compound & space group & functional & remark & enthalpy of formation [eV atom⁻¹] \\
\hline
Lu$_2$ScInGaN$_5$ & Imm2, orthorhombic & LDA & doubtful: it includes the strain energy of another functional's geometry & -1.34 \\
Au$_2$PtIn & I4/mmm, tetragonal & LDA & - & -0.19 \\